Calculated properties

With revPBE, we obtain for Al5PAs3Sb (space group Cm) (remark: doubtful: it includes the strain energy of another functional's geometry) a formation energy of -0.4 eV/atom.
With PET-OMat-S (machine-learned potential), we obtain for Sc2Ta2Al3 intermetallic (space group P6/mmm) a formation energy of -0.3 eV/atom.